First-principles data

compound	space group	case	experiment	functional	remark	result
Sn3Si2GeS12	P2	at 2.5 GPa	-	PBE	doubtful	hole mass (harmonic mean over directions) 1.145 m_e
trigonal Ga5AlP4As2	P3m1	under uniaxial strain of +0.8% in the [11-20] direction	-	PBE	-	hole mass (harmonic mean over directions) 0.169 m_e; energy relative to the unstrained cell 0.446 meV/atom; uniaxial stress, positive in tension 0.875 GPa
TlAlSiO4	P63	-	-	PBE	-	hole mass (harmonic mean over directions) 1.950 m_e
rhombohedral CaFe2TiO6	R3	-	-	PBE+U	doubtful	hole mass (harmonic mean over directions) 3.157 m_e
SiO2	Ima2	-	-	PBEsol	doubtful	hole mass (harmonic mean over directions) 3.777 m_e
monoclinic La4N3F3	P2/m	-	-	LDA	-	hole mass (harmonic mean over directions) 1.583 m_e
zinc-blende carborundum	-	under uniaxial strain of +1.5% in the [110] direction	unstrained SiC (3C, F-43m): hole mass 0.45 m_e	GFN1-xTB (tight binding)	-	hole mass (harmonic mean over directions) 0.730 m_e; energy relative to the unstrained cell 2.732 meV/atom; uniaxial stress, positive in tension 5.154 GPa
monoclinic InGaS3	C2/m	+0.5% (001) biaxial strain	-	rev-vdW-DF2	doubtful	hole mass (harmonic mean over directions) 1.120 m_e
monoclinic CdZn3Te4	Cm	(001) in-plane biaxial strain of -2.25%, no out-of-plane cell relaxation	-	WC	-	hole mass (harmonic mean over directions) 0.194 m_e; energy relative to the unstrained cell 10.82 meV/atom; mean in-plane stress, positive in tension -2.686 GPa
trigonal Al3PAs2	P3m1	-	-	LDA (VWN)	-	hole mass (harmonic mean over directions) 0.261 m_e
tetragonal SrPbSnTiO6	I-4	+1.5% (100) biaxial strain	-	LDA	-	hole mass (harmonic mean over directions) 1.149 m_e; energy relative to the unstrained cell 5.193 meV/atom; mean in-plane stress, positive in tension 4.592 GPa
trigonal SnGeSi4	P3m1	-	-	PBE	doubtful: the gap is so narrow that the bands may be inverted	hole mass (harmonic mean over directions) 0.149 m_e